Computed values

[MACE-MPA-0 (machine-learned potential)] Cu3 Sn1 in P6_3/mmc, hexagonal: E_f = 0.01 eV atom⁻¹; vs observed: Cu3 Sn1 (phase not stated): formation enthalpy -8 kcal/mol (298 K)
[revPBE+D3(BJ)] CuI, sheet, two layers, parallel, I over Cu: ionisation energy = 4.57 eV
[PBE+D3(BJ)] 2H-WSe2 in P63/mmc: bulk modulus K = 58 GPa; vs observed: bulk modulus 72 GPa
[SCAN] bcc Ta: electronic density of states near the Fermi level (within about 0.4 eV) = 1.243 states/eV per atom, polarization-averaged intraband plasma energy = 9.390 eV, directionally averaged resistivity–mean free path product = 4.050 10⁻¹⁶ Ω m²; vs observed: plasma energy 6.2 eV
[rSCAN] S2 V1, two-dimensional crystal, two layers, turned 180°, S over a hollow: net spin moment = 0.31 Bohr magnetons per atom
[r2SCAN] C1 N1 Nb2 in R-3m, rhombohedral: electronic density of states near the Fermi level (within about 0.4 eV) = 0.440 states/eV per atom
[revTPSS] Ge1 Pt2 Si1 Ti2 in P-4m2, tetragonal: E_f = -0.86 eV atom⁻¹
[PET-OMAD-S (machine-learned potential)] Al3Ga3P2As2Sb2 in Pm, 1 + 1 superlattice: mean atomic volume = 23.8 A^3/atom
[LDA] Se1 Te1 Zr1, two-dimensional crystal, two layers, parallel, Se over Te: electronic density of states near the Fermi level (within about 0.2 eV) = 0.261 states/eV per atom
[rev-vdW-DF2] Bi2 Ge1 Te4, two-dimensional crystal, two layers, parallel, Te over Te (remark: doubtful): WF = 4.43 eV
[PBE] Ca1 Mg2 Sb2 in P-3m1, trigonal: E_f = -0.72 eV atom⁻¹
[PBEsol] Al1 In3 N1 P1 Sb2 in Pmm2, orthorhombic, 2 + 2 superlattice: electronic density of states near the Fermi level (within about 0.4 eV) = 0.221 states/eV per atom